Computed values

Q: What does DFT (PBEsol) give for alpha-NiS [P63/mmc] (+1% uniaxial strain along [1-100])?
A: The lowest ω_opt(Γ) (< 0 if imaginary) is 84.79 1/cm.

As measured, unstrained HfO2 (monoclinic, P21/c) has a highest zone-centre phonon of 774 cm⁻¹ (highest Raman-active mode, Raman spectroscopy).
Q: What does DFT (PBE) give for HfO₂ [P4₂/nmc] (+2% (001) biaxial strain) (remark: without LO-TO splitting)?
A: The top zone-centre optical mode is 623 1/cm.

Q: What does r2SCAN+SOC give for BaCaTi2O6 [Fm-3m] (+0.75% biaxial strain in the (111) plane) (remark: doubtful: the result may have an error that comes from the set-up or the analysis)?
A: The conduction-band effective mass is 0.63 m0.

Q: What does DFT (PBEsol) give for ordered Sc₀.₅In₀.₅N [P4/mmm]?
A: The enthalpy of formation is -0.9 eV/atom.

Q: What does MACE-MPA-0 (machine-learned potential) give for NiRhCo₂ [R3̄m]?
A: The bulk modulus B is 204 GPa.

Task: estimate the DFT (r2SCAN) result for Pd₃Cu₃Sn₂ [R3̄m] (pressurized to 4 GPa).
Answer: cell parameter a 4.337 Å, cell parameter along the c axis 21.65 Å, mass per unit volume 10.56 g/cm³ and mean nearest-neighbour distance 2.628 Å

Task: estimate the DFT (PBEsol) result for YSc₄InN₆ [Cm].
Answer: enthalpy of formation -1.6 eV/atom

In the lab, GeSSe (β) shows a density of 3.6 g/cm³ (after shock compression).
Task: estimate the DFT (PBEsol) result for GeSSe [C2] (I212121 order).
Answer: cell parameter a 8.034 Å, b-axis length 9.327 Å, cell parameter along the c axis 5.583 Å, mass per unit volume 4.053 g/cm³ and mean nearest-neighbour distance 2.287 Å